First-principles data

SiGe2N4 (space group P21/m, No. 11), +1.5% (001) biaxial strain, out-of-plane dimension fixed / r2SCAN / mean biaxial stress (tension positive): 7.251 GPa
Hf2GeSiO8 (space group I-4), +3% biaxial strain in the (110) plane, other dimensions held / PBE / mean biaxial stress (tension positive): 12.53 GPa
HgZnSeTe (space group P3m1, No. 156), +1.5% biaxial strain parallel to (11-20) / rev-vdW-DF2 / mean biaxial stress (tension positive): 1.095 GPa
Zn2SnGeO6 (space group R3, No. 146), -2.4% biaxial strain parallel to (0001) / LDA / mean biaxial stress (tension positive): -10.75 GPa
Ni3Sn2Bi2 (space group Cm, No. 8), -3% (010) biaxial strain, out-of-plane dimension fixed / PBEsol / mean biaxial stress (tension positive): -8.012 GPa
TiNb3CN3 (space group P4/mmm, No. 123), -2% biaxial strain parallel to (001) / PBEsol / mean biaxial stress (tension positive): -16.77 GPa
Nb2O5 (space group Pmmn, No. 59), +2.4% (001) biaxial strain, out-of-plane dimension fixed / PBE / mean biaxial stress (tension positive): 9.622 GPa
In3SbBi2 (space group Pmm2, No. 25), +2% (001) biaxial strain, out-of-plane dimension fixed / PBE+D3 / mean biaxial stress (tension positive): 1.664 GPa
Ge3Si3N8 (space group Imm2, No. 44), -2.25% biaxial strain parallel to (001) / PBEsol / mean biaxial stress (tension positive): -12.25 GPa
YbScSi2 (space group Amm2), +1.5% biaxial strain in the (100) plane / PBE / mean biaxial stress (tension positive): 2.237 GPa
La-123 (Ba2LaCu3O7), +3% biaxial strain parallel to (001) / PBEsol / mean biaxial stress (tension positive): 7.091 GPa
Na3Cu5O4 (space group Cm, No. 8), -0.8% biaxial strain parallel to (001) / PBEsol (remark: doubtful) / mean biaxial stress (tension positive): -0.468 GPa
hexagonal BaTiO3 (space group P63/mmc, No. 194), -3% (0001) biaxial strain, out-of-plane dimension fixed / PBE / mean biaxial stress (tension positive): -11.73 GPa
Cd4MnS5 (space group R3m), -3% biaxial strain in the (0001) plane, other dimensions held / LDA (remark: doubtful) / mean biaxial stress (tension positive): -5.051 GPa
Mg2CdPb (space group Pmm2, No. 25), -3% biaxial strain parallel to (100) / RPBE / mean biaxial stress (tension positive): -0.209 GPa
brookite TiO2 (space group Pbca), +2.4% biaxial strain in the (001) plane, other dimensions held / PBEsol / mean biaxial stress (tension positive): 10.44 GPa